First-principles data

r2SCAN on HSE06 geometries gives the Zr–Zr complex (Zr_{Al}–Zr_{Al}) in alpha-Al₂O₃ (-1 charge state, S = 1/2, near-Ci symmetry) a net unpaired spin on all aluminum atoms combined of 0.03 electrons, a net unpaired spin on all oxygen atoms combined of 0.30 electrons and a net unpaired spin on all zirconium atoms combined of 0.67 electrons.